DFT results

compound	symmetry	theory	remark	result
cubic Zn$_3$PbTe$_4$	#215	r2SCAN	-	highest zone-centre vibration of the computed cell 155.6 cm⁻¹; energy of mixing from ZnTe and PbTe in the F-43m structure 96.56 meV/atom
orthorhombic SrCaSnO$_4$	#26	r2SCAN	-	highest zone-centre vibration of the computed cell 610.7 cm⁻¹; energy of mixing from Ca2SnO4 and Sr2SnO4 in the Pbam structure 9.357 meV/atom
triclinic Sc$_4$AlIn$_3$O$_{12}$	#2	r2SCAN	-	highest zone-centre vibration of the computed cell 677.2 cm⁻¹
orthorhombic Hf$_2$ZrCrN$_2$	#38	PET-OMat-S (machine-learned potential)	-	highest zone-centre vibration of the computed cell 562.8 cm⁻¹
tetragonal AgAsN$_2$	#122	r2SCAN	-	highest zone-centre vibration of the computed cell 861.2 cm⁻¹
orthorhombic Tl$_5$P$_3$S$_3$	#25	r2SCAN	-	highest zone-centre vibration of the computed cell 319.1 cm⁻¹
orthorhombic CaScPO	#51	MACE-MPA-0+D3(BJ) (machine-learned potential)	-	highest zone-centre vibration of the computed cell 494.1 cm⁻¹
monoclinic La$_2$O$_3$	#12	PBEsol	-	highest zone-centre vibration of the computed cell 527.2 cm⁻¹
rhombohedral Y$_2$CO	#166	SevenNet-0 (machine-learned potential)	-	highest zone-centre vibration of the computed cell 465.9 cm⁻¹
monoclinic Lu$_2$S$_3$	#11	PBEsol	-	highest zone-centre vibration of the computed cell 323.1 cm⁻¹
Ag2SnSTe2	Cmc21	r2SCAN	-	highest zone-centre vibration of the computed cell 278.7 cm⁻¹
monoclinic LaY$_3$TeSe$_3$At$_4$	#8	PET-MAD-S 1.6+D3(BJ) (machine-learned potential)	doubtful: the cells may differ in a second way, such as a distortion that only some of them made, so their differences needn't come from the stated change	highest zone-centre vibration of the computed cell 215.7 cm⁻¹
Al2In2N2PAs	Pmm2	MACE-MPA-0 (machine-learned potential)	doubtful: it relaxed to a cell whose proportions differ from the given one's by over 8%	highest zone-centre vibration of the computed cell 625.3 cm⁻¹; energy of mixing from In4N2PAs and Al4N2PAs in the Pmm2 structure 15.04 meV/atom
orthorhombic LiRh$_2$Si	#71	PET-MAD-S 1.6 (machine-learned potential)	-	highest zone-centre vibration of the computed cell 503.6 cm⁻¹
monoclinic InGaSe$_2$	#11	PET-OMAD-S (machine-learned potential)	-	highest zone-centre vibration of the computed cell 293.1 cm⁻¹
ScInO2ClBr	Pmm2	HSE06+D3(BJ)	-	highest zone-centre vibration of the computed cell 638.6 cm⁻¹; energy of mixing from Sc2O2ClBr and In2O2ClBr in the Pmm2 structure 35.67 meV/atom